First-principles data

[r²SCAN molecular dynamics] initially bare Al(111), then modified (added Cl: 3.6 per nm²), recoil ejection of AlCl from the surface, kick along the outward normal to the group fragment of 1 Al and 1 Cl as a whole with ligands that it shared with its neighbours, which has 8 Al-Al and 1 Cl-Al bonds to the surface and whose Al lies 3.55 Å below the highest atom, 0.83 nm² cell at 0 K, one trajectory after a recoil of 4.001 eV: magnetic moment within the fragment of 1 Al and 1 Cl's atomic spheres (at 159.52 fs) = 0.00 μB, magnetic moment within the fragment of 1 Al and 1 Cl's atomic spheres (at 198.48 fs) = 0.00 μB, magnetic moment within the fragment of 1 Al and 1 Cl's atomic spheres (at 245.23 fs) = 0.00 μB, magnetic moment within the fragment of 1 Al and 1 Cl's atomic spheres (at 288.08 fs) = 0.00 μB